Computed values

Q: What does r2SCAN give for AlMn4Ge(001) surface (#38)?
A: The surface energy is 1.3 J/m².

Task: estimate the r2SCAN result for ordered NaCd0.5Zn0.5Br2(102) surface (#121).
Answer: surface energy 0.0 J/m²

Task: estimate the r2SCAN+D4 result for Sb4As2Te3(0001) surface (#164).
Answer: surface energy 0.1 J/m²

Task: estimate the r2SCAN result for the (011) surface of SrLaTiMoO6 (Pmmm) (remark: perhaps lowered by a distortion).
Answer: surface energy 1.4 J/m²

Task: estimate the r2SCAN result for the (311) surface of TiMnFe4 (F-43m).
Answer: surface energy 2.3 J/m²

Q: What does r2SCAN+rVV10 give for the (11-23) surface of CuPt-ordered Ga2SbAs (R3m)?
A: The surface energy is 0.7 J/m².

Task: estimate the r2SCAN+rVV10 result for the (101) surface of AgHg2InTe4 (I-4).
Answer: surface energy 0.4 J/m²

Q: What does r2SCAN give for SnInCr2Ti4(113) surface (#115)?
A: The surface energy is 1.8 J/m².